Simulation summary

crystal; symmetry; system; functional; remark; result; expt.
monoclinic HfO₂; -; indium on the hafnium site complexed with a hydrogen interstitial defect, charge 0, atom: In with 7 O at 2.09 to 2.38 Å, part of the defect; r²SCAN ΔSCF; such values missed their lab check, which had only other elements; "In 3d core-level shift with respect to In_Hf in the -1 charge state 0.40 eV; In 3d BE shift due to initial-state effects, relative to the In-on-Hf defect at q = -1 0.38 eV; final-state contribution to the In 3d core-level shift relative to In on the Hf site in charge state -1 0.02 eV"; -
substitutional Si at the Hf site in amorphous HfO₂ between two Ru(0001) electrodes; -; 3.0 Å from the outermost atomic plane of the electrode at interface 1, coordinated by 5 O and 3 Ru, 10.5×10¹³ cm⁻²; r2SCAN; "one site in one model; includes another atom's leaving its site; includes a wider rearrangement of the stack; only its sign was checked against measurements"; ΔSBH for electrons (positive = increase in effective work function) -0.70 eV; -
Cu3Au-type TiIr₃; -; DFT-r2SCAN optimised crystal structure; r2SCAN; -; ρλ at constant λ 8.04 ×10⁻¹⁶ Ω m²; -
unimolecular decomposition of GeF₂(g) to GeF(g) and F(g); -; -; CCSD(T)//ωB97X-D3(BJ); not checked against measurements; dissociation energy at 0 K 5.67 eV; -
H-covered AlN(000-1); -; reaction H(g) + H* → H2(g) (abstraction by a radical) at a surface N atom, H on three top atoms in four, 1.00 nm² cell; RPBE//r²SCAN+rVV10; not checked against measurements; "E_ads before reaction (negative = bound) 0.06 eV; net reaction energy including product desorption, from separated reactants to separated products -0.05 eV; reaction energy ΔE, separated reactants → adsorbed products (before desorption) -0.02 eV; energy of desorption of the gaseous product -0.03 eV"; -
adsorbed MoOF₃ on Mo(110); -; -; detailed balance with unit sticking on r²SCAN+rVV10//rev-vdW-DF2; the same calculation in rev-vdW-DF2 missed its lab check on binding energies; "log10 of the rate constant for desorption in s⁻¹ at 200 °C -28.5; log10 of the rate constant for desorption in s⁻¹ at 300 °C -20.2; log10 of the rate constant for desorption in s⁻¹ at 400 °C -14.4"; -
amorphous ternary oxide containing gallium and zinc in a mole ratio of 2 to 1; -; O atom (bonded to 3 Ga and 1 Zn at 1.82 to 2.25 Å), defect-free, melt-quenched sample 2; HSE06 on r²SCAN geometries; "such values missed their lab check; a learned potential made the glass"; oxygen-17 quadrupolar coupling C_Q -3.62 MHz; -
Al(acac)I2 adsorbed on Al/Rh-terminated RhAl(110); -; acac: acetylacetonate; rev-vdW-DF2; "an adsorbate has partly split; some starts fell apart, so it may be short-lived"; "shortest Al–Rh bond length between adsorbate and surface 2.47 Å; nearest-neighbor distance from adsorbate Al to surface Al 2.97 Å; shortest I–Rh bond length between adsorbate and surface 2.75 Å; shortest I–Al bond length between adsorbate and surface 3.18 Å; longest carbon-carbon bond length in the adsorbate 1.49 Å; d_Al–O of the adsorbed species 1.82 Å"; -
surface obtained by adsorbing 5.1 HF per nm² on the bare (111) face of bixbyite-structured In₂O₃; -; removal of one surface atom as H2O(g), surface area of 1.78 nm² per cell; r²SCAN+rVV10; "not checked against measurements; a rebuilt layer, which a real surface needn't reach; an upper bound"; lowest removal energy found among the sites, with any ligands supplied by the surface 1.19 eV; -
wurtzite ZnO co-doped with Na (4.17% of cation sites) and Sc (4.17% of cation sites); -; relaxed lattice parameters and positions (zero stress), one Zn₄₄Na₂Sc₂O₄₈ SQS, no configurational averaging; LDA; not checked against measurements; longitudinal acoustic velocity along c (open circuit) 6.38 km s⁻¹; -
Ge-I; -; substitutional selenium, spin-polarized, total moment 1 μB at charge state +1 and 0 μB at charge state 0; HISS; such values missed their lab check; "E_em^vert (e⁻ capture, initial q = +1) 0.23 eV; vertical absorption energy for exciting an electron from the defect at charge 0 to the conduction band 0.26 eV; vertical luminescence energy for valence-band hole capture, initial defect charge 0 0.81 eV; vertical optical ionization energy, hole to the valence band, initial charge state +1 0.84 eV"; -
*SiBr₂ → *SiBr + *Br on t-MoSi₂(112) (tetragonal phase, Si-terminated); -; -; harmonic transition-state theory on r²SCAN+rVV10//rev-vdW-DF2; "the same calculation in rev-vdW-DF2 missed its lab check on barriers; the surface itself rearranges"; log10 of the site-normalized backward rate constant in s⁻¹ at unit coverages, 300 °C 7.0; -
arsenic–selenium neutral-atom pair in isolation; -; positive sign corresponds to δ+ on Se, lowest electronic state obtained; scalar-relativistic r²SCAN; -; μ(R = 2 Å) -0.41 D; -
a free-standing (111) film of 5 cation layers cut from monoclinic (P21/c) ZrO2; -; with 1 × (O added as a peroxide) on each face per 49 Å² cell; r²SCAN+rVV10; "the same calculation in HSE06 missed its lab check; the k-mesh can miss a band edge"; ionisation potential from the bulk valence band maximum averaged over the two faces 7.45 eV; -
formation of Mo(NH)F* and HF* from Mo(HF)(NH)F* on the Mo/N-terminated (001) facet of β-phase Mo₂N; -; -; RPBE//rev-vdW-DF2; this method puts whole depositions too far uphill; ΔE_r (each adsorbed species calculated separately) 0.03 eV; -
orthorhombic Ni₂Si; Pnma, orthorhombic; (102) slab, outer planes as cut: Si/Ni/Ni/Ni2 at depths of 0.0/0.2/0.7/1.1 Å, axes: 5.0 × 3.7 × 7.0 Å; RPBE//rev-vdW-DF2; not checked against measurements; WF 4.68 eV; Ni2Si (Pnma): work function = 4.94 eV
hydrogenated a-SiCN containing 39 atom % H (Si₃₆N₂₂C₂₈H₅₄ supercell); -; reaction Si-CH3 + H2 → Si-H + CH4 of one molecule with one Si-CH3 bond, single site chosen for a low-energy transition state: bond length 1.87 Å, Si under attack with 2 N and 2 C neighbors, departing C with 3 H and 1 Si neighbors and angles to the bond of 109°, 110° and 114°; r²SCAN on r²SCAN+rVV10 geometries; "the same calculation in r2SCAN+rVV10 missed its lab check on reaction energies; the glass is a bond-switching model"; reaction energy E_rxn (w.r.t. the isolated molecule and bare glass, by-product outgassed, negative if downhill) -0.47 eV; -
gaseous Ge(acac); -; name: (acetylacetonato)germanium; ωB97M-V//ωB97X-D3(BJ); "not checked against measurements; a ground state's spin is unsure"; electron affinity E(optimized neutral) − E(optimized anion) 0.60 eV; -
orthorhombic (Pca2_1) Hf₀.₅Zr₀.₅O₂(001) ferroelectric capacitor with W(110) electrodes at zero bias; -; 8 cation planes thick, ordered alloy, bcc W strained to fit the film, abrupt single-domain model, polarization counted from cubic fluorite, with Al in place of all the outermost cations and 1/2 O removed for each outermost cation at its top interface, polarized away from the top interface, at the interface that the polarization points toward; r²SCAN+rVV10; not checked against measurements; "interfacial separation (outermost film cations to first electrode plane) 2.58 Å; out-of-plane buckling of the electrode's atomic layer adjacent to the film 0.33 Å; areal Bader charge density of the nearer half of the electrode 0.06 e/nm²; average net Bader charge of the outermost O in the film -1.26 e; height of the film's outermost O atom relative to its last cation plane 0.93 Å"; -
amorphous mixed oxide of indium, gallium and zinc in the atomic proportions 3:1:2; -; 96 O atoms, defect-free, melt-quenched sample 5; r2SCAN; "such values missed their lab check; a learned potential made the glass"; "mean absolute ¹⁷O quadrupolar coupling constant C_Q over all sites 3.49 MHz; site-averaged magnitude of the ¹⁷O NMR quadrupolar coupling C_Q (45 sites with 3 metal atoms in the first coordination shell) 4.71 MHz; site-averaged magnitude of the ¹⁷O NMR quadrupolar coupling C_Q (51 sites with 4 metal atoms in the first coordination shell) 2.41 MHz"; -
gaseous ZrMe2; -; name: dimethylzirconium; B2GP-PLYP-D3(BJ)//ωB97X-D3(BJ); "not checked against measurements; a ground state's spin is unsure; spin-contaminated"; "vertical electron affinity (VEA) 0.51 eV; electron affinity E(optimized neutral) − E(optimized anion) 0.62 eV"; -
e + NiBr₂ → Br + NiBr+ + 2e (dissociative ionization, gas phase); -; -; r²SCAN-D4//ωB97X-D3(BJ); "not checked against measurements; a ground state's spin is unsure"; thermochemical threshold at 0 K 12.26 eV; -
gas-phase dissociative electron attachment e⁻ + ZrCp(NMe2) → Zr(NMe2) + Cp⁻; -; -; ωB97M-V//ωB97X-D3(BJ); "not checked against measurements; a ground state's spin is unsure"; thermochemical threshold at 0 K 2.59 eV; -
amorphous Ta₂O₅ surface with an OH density of 4.7 nm⁻²; -; "reaction [C2H5O]* + HfCl4 → Cl* + [C2H5O]HfCl3 at a full inhibitor layer of ethanol (bound by EtOH + OH* → C2H5O* + H2O; 4.7 per nm²), supercell area 1.27 nm², p_gas = 10 Pa"; transition-state theory on HSE06-D3(BJ)//r²SCAN+rVV10; "not checked against measurements; from a constrained structure, not a true saddle; one patch of a glass that a learned potential made; the products lie above the transition state; the slab has a lower form; the top may be a constrained point on the way into the layer; with estimated vibrations"; "Arrhenius activation energy E_a with the adsorbed state as initial state, T = 250 °C 0.17 eV; lg(k/s⁻¹) for the reaction starting from the adsorbed state, 250 °C 10.4; log10 of the reaction probability per surface collision at 250 °C -1.7"; -